Computed values

GaAl6PAs6 (R3m), neutral P-on-Al antisite (site 5 of 6), 42-atom cell, from the pure elements | PET-MAD-S 1.6 (machine-learned potential) | energy of formation 2.9 eV
Sc₄SbTeSeS (P2/m) | HSE06 | vL (polycrystal) 5.384 km/s | speed of sound (shear waves, polycrystal) 3.128 km/s | Debye temperature from elastic wave velocities 369.9 K
Mo₂SSeTe₂ (C2/m) | evGW0@r2SCAN | calculated VBM–CBM gap 0.8 eV
Cu₄LuY₃C₄ (I-42m) | vdW-DF (remark: doubtful: it includes the strain energy of another functional's geometry) | ΔE_mix vs. P42/mmc YCuC and P42/mmc LuCuC 0.342 meV atom⁻¹
AgPdV₂ (C2/m) | MACE-MPA-0 (machine-learned potential) | K0 148 GPa
In₃PtBa (P4/nmm) | r2SCAN+SOC | density of electronic states g(E) within roughly 0.4 eV on either side of the Fermi level 0.468 states/eV per atom
(010) Zr₅C₄N surface (Immm), 9.3 Å slab | HSE06 | work function φ 3.4 eV
Ta4CoSi (I422) | MACE-MPA-0 (machine-learned potential) (remark: without LO-TO splitting) | maximum zone-center phonon frequency (no LO-TO splitting) 375 cm^-1
Al₂Au₄ScMg (R-3m) | HSE06 | density of electronic states g(E) within roughly 0.4 eV on either side of the Fermi level 0.327 states/eV per atom
Ga₆PNAs₃Sb (Pm) | PET-OMat-S (machine-learned potential) | shear modulus (VRH average) 34.94 GPa | isotropic Young's modulus in the Voigt–Reuss–Hill (VRH) scheme 88.63 GPa | max. Γ phonon freq. (computed cell) 530.0 cm^-1 | ΔE_mix vs. Pmm2 Ga₆P₂As₃Sb and Pmm2 Ga₆N₂As₃Sb 12.37 meV atom⁻¹ | Poisson's ratio from the Hill-averaged bulk and shear moduli 0.268 | vL (polycrystal) 4.632 km/s
(001) AlAg₃ surface (C2/c), 9.4 Å slab | GGA-PBEsol (remark: doubtful) | density of electronic states g(E) within roughly 0.2 eV on either side of the Fermi level 0.340 states/eV per atom
Cu₄Ge (P4/nbm) | GGA-PBEsol | mean atomic volume 13 Å³/atom
ScMgNO (P4/mmm) | HSE06 | calculated maximum gap around the Fermi energy 1.998 eV | calculated E_LUMO − E_HOMO 1.998 eV
ordered ScIn₀.₈Ga₀.₂ (P4/mmm) | r²SCAN | lattice parameter along the a axis 3.200 Å | cell length c 21.03 Å | ρ 5.813 g/cm^3 | ⟨dNN⟩ 3.064 Å | minimum atomic pair distance r_min 2.927 Å
NaCl-type KH, Cs on the K site, 1 in every 16 substituted | LDA (remark: doubtful: it includes the strain energy of another functional's geometry) | ΔE_sub 0.3 eV
Pt₂Mg₅ (P-1), neutral missing Mg atom (next to 8 Mg and 4 Pt), Pt-rich limit, 28-atom supercell | HSE06 (remark: doubtful: it includes the strain energy of another functional's geometry) | energy of formation 0.6 eV